SnGe7Se8 in Cm, #8, uniaxial [100] strain of +1% / rev-vdW-DF2 / E_strain: 0.104 meV atom⁻¹ / uniaxial stress (tension positive): 0.214 GPa
AuSn4 in Ccce, #68, in the unit cell of PtSn4 / DFT (PBEsol) / avg. NN distance rNN: 2.808 Å / avg. NN distance at the Au site (8 neighbors): 2.832 Å